Computed values

DFT-PBEsol run on monoclinic Bi3Cs4N4Sb (Cm) (remark: doubtful: the cell isn't fully relaxed) finished: bulk modulus = 11 GPa